## lithium samarium tungstate (#82)
r²SCAN results
volume: 12.7 A^3/atom